At the r2SCAN+rVV10 level, NiCo5La12 (C2/m) shows a calculated band-gap energy of 0.00 eV.
At the r2SCAN level, Ag3Sr6N (P21/c) shows a cell volume per atom of 32.9 Å³/atom.
At the r2SCAN+rVV10 level, Nb6AcKCl18 (R3) shows a first-neighbor distance r(Nb–Cl) of 2.45 angstrom, a first-neighbor distance r(Ac–Cl) of 2.86 angstrom and a first-neighbor distance r(K–Cl) of 3.28 angstrom.
At the r2SCAN level, RhHf (Pnma) shows a Fermi-level DOS projected onto Hf 5d orbitals (per eV per Hf atom) of 0.42 and a Fermi-level DOS projected onto Rh 4d orbitals (per eV per Rh atom) of 0.15.